DFT results

r²SCAN+rVV10 run on ZrO2:(La,Nb) in the polar Pca2₁ phase, on 12.5% and 12.5% of cation sites respectively, σ = 0, single SQS configuration, Zr24La4Nb4O64 (remark: the polar phase is strongly distorted; the cell is held, and may deform if free) finished: average transverse effective charge Z*T of La = 4.32 e, average transverse effective charge Z*T of Zr = 5.44 e, average transverse effective charge Z*T of Nb = 6.24 e, average transverse effective charge Z*T of O = -2.70 e
r²SCAN+rVV10 run on Hf0.5Zr0.5O2:La (12.5 cat%) in the monoclinic P21/c phase with compensating V_O on 3.12% of sites, coherent with the (001) plane of the polar phase at 0% biaxial strain, in its own most stable orientation, one SQS supercell (Hf14Zr14La4O62) finished: average transverse effective charge Z*T of La = 4.29 e, average transverse effective charge Z*T of Hf = 5.14 e, average transverse effective charge Z*T of Zr = 5.19 e, average transverse effective charge Z*T of O = -2.61 e
r²SCAN+rVV10 run on t-HfO2:La (P42/nmc) with 6.25% La on the cation sublattice and 1.56% charge-compensating V_O on the O sublattice, coherent with the (111) plane of the polar phase at -2% biaxial strain, in its own most stable orientation, one SQS supercell (Hf30La2O63) (remark: the tetragonal cell is distorted, and is tetragonal only on average) finished: average transverse effective charge Z*T of La = 4.22 e, average transverse effective charge Z*T of Hf = 5.22 e, average transverse effective charge Z*T of O = -2.62 e
r²SCAN+rVV10 run on t-ZrO2 (space group P42/nmc) co-doped with 6.25% La and 6.25% Gd on cation sites plus 3.12% compensating V_O per O site, σ = 0, single SQS configuration, Zr28La2Gd2O62 finished: average transverse effective charge Z*T of La = 4.24 e, average transverse effective charge Z*T of Zr = 5.39 e, average transverse effective charge Z*T of Gd = 4.09 e, average transverse effective charge Z*T of O = -2.70 e
r²SCAN+rVV10 run on FE o-phase ZrO2 (Pca2_1) containing substitutional La (12.5% of cations, filling adjacent bc cation planes in turn) and compensating O vacancies (3.12% of O sites), supercell of Zr28La4O62, σij = 0 for all components (remark: a more distorted form of the stress-free polar phase is lower) finished: average transverse effective charge Z*T of La = 4.24 e, average transverse effective charge Z*T of Zr = 5.34 e, average transverse effective charge Z*T of O = -2.68 e
r²SCAN+rVV10 run on tetragonal (P42/nmc) Hf0.5Zr0.5O2 co-doped with 6.25 at.% La and 6.25 at.% Ta (cation basis), coherent with the (001) plane of the polar phase at 0% biaxial strain, in its own most stable orientation, one SQS supercell (Hf14Zr14La2Ta2O64) (remark: the tetragonal cell is distorted, and is tetragonal only on average) finished: average transverse effective charge Z*T of La = 4.27 e, average transverse effective charge Z*T of Hf = 5.31 e, average transverse effective charge Z*T of Zr = 5.39 e, average transverse effective charge Z*T of Ta = 6.22 e, average transverse effective charge Z*T of O = -2.67 e
r²SCAN+rVV10 run on monoclinic (P21/c) HfO2 with La on 3.12% and Al on 3.12% of cation sites and compensating vacancies on 1.56% of O sites, σ = 0, single SQS configuration, Hf30LaAlO63 finished: average transverse effective charge Z*T of La = 4.32 e, average transverse effective charge Z*T of Hf = 5.10 e, average transverse effective charge Z*T of Al = 3.48 e, average transverse effective charge Z*T of O = -2.55 e
r²SCAN+rVV10 run on orthorhombic Pca2_1 ZrO2 with La and Al on 3.12% and 3.12% of the cation sites and compensating V_O on 1.56% of the O sites, σ = 0, single SQS configuration, Zr30LaAlO63 finished: average transverse effective charge Z*T of La = 4.26 e, average transverse effective charge Z*T of Zr = 5.34 e, average transverse effective charge Z*T of Al = 3.38 e, average transverse effective charge Z*T of O = -2.67 e